SiF4 on a (2×1)-O overlayer at threefold hollows on Mo(110), θ_O = 1/2 ML, coverage 0.89 per nm², intact
functional: r²SCAN+rVV10
remark: partly dissociated, with a bond stretched by over 18%; at best metastable, as a reacted form is lower in r2SCAN+rVV10
length of the shortest adsorbate-to-surface F-Mo bond: 2.10 Å
length of the shortest adsorbate-to-surface Si-O bond: 1.72 Å
largest Δr(Si–F) upon adsorption: 0.347 Å